Simulation summary

DFT (r2SCAN) gives In₄Se₃ [Pnnm] a formation energy per atom of -0.56 eV/atom.

DFT (LDA) gives HfZr₂Pt₄As₄ [Pm] a formation energy per atom of -0.86 eV/atom.